Mg2HfN2 [P-3m1] / vdW-DF-cx / volume per atom 13.4 Å³ per atom
InGaAs₂(001) covered by Mo / r2SCAN with HSE06 band edges (remark: this method failed a lab check: a barrier's change between two contacts on one III–V crystal; this method failed a lab check: a barrier's change between two nitrides or other such compounds on Si or Ge) / n-type SBH 0.0453 eV / p-type SBH 0.474 eV
PdHf3O8 [P2] / DFT-HSE06 / calculated E_g (direct) 2.72 eV
tetragonal Mo₂B(101) on hexagonal AlN(112̄0) / r2SCAN+rVV10 / smallest cross-interface atomic separation 1.57 Å / interfacial dipole 0.544 eV
orthorhombic SrZrO₃(010)/tetragonal HfO₂(001), lattice match 2 / r2SCAN+rVV10 with HSE06 band edges / valence band offset of SrZrO₃ with respect to HfO₂ 1.28 eV / conduction band offset of SrZrO₃ with respect to HfO₂ 0.283 eV
AlCo₂Fe [Fm3̄m, cubic] / DFT-r2SCAN / elastic shear modulus 120 GPa / Young's modulus 302 GPa
PbTiO₃–CaHfO₃ heterointerface, strained to SrTiO₃ (001) / a dielectric-dependent hybrid with spin–orbit coupling / valence band offset of PbTiO₃ with respect to CaHfO₃ 1.43 eV / calculated bandgap of PbTiO₃ 2.41 eV / calculated bandgap of CaHfO₃ 6.71 eV
orthorhombic Mo₂C(101) on rhombohedral BaSnF₆(112̄0) / r2SCAN+rVV10 (remark: this method failed a lab check: work of separation) / W_sep 0.977 J/m^2
P63/mmc V2AlC(0001) on F-43m ZnS(110), fit 3 / r2SCAN+rVV10 (remark: this method failed a lab check: work of separation) / W_sep 2.62 J/m^2
InGaSb (In fraction 0.25)–InGaSb (In fraction 0.125) heterointerface, strained to GaSb (001) / HSE06 with spin–orbit coupling / conduction band offset of In₀.₁₂₅Ga₀.₈₇₅Sb with respect to In₀.₂₅Ga₀.₇₅Sb 0.0197 eV / valence band offset of In₀.₂₅Ga₀.₇₅Sb with respect to In₀.₁₂₅Ga₀.₈₇₅Sb 0.0335 eV / calculated bandgap of In₀.₂₅Ga₀.₇₅Sb 0.400 eV / calculated bandgap of In₀.₁₂₅Ga₀.₈₇₅Sb 0.453 eV
manganese monoboride (MnB) [I4₁/amd, tetragonal] / DFT-r2SCAN / total magnetic moment per atom 1.09 Bohr magnetons per atom [experiment: MnB (Pnma): saturation moment per atom 0.96 μB]
AlGaAs₂(001) covered by Gd / r2SCAN with HSE06 band edges (remark: this method failed a lab check: a barrier's change between two contacts on one III–V crystal; this method failed a lab check: a barrier's change between two nitrides or other such compounds on Si or Ge; 4f levels left out) / n-type SBH 0.471 eV / p-type SBH 1.27 eV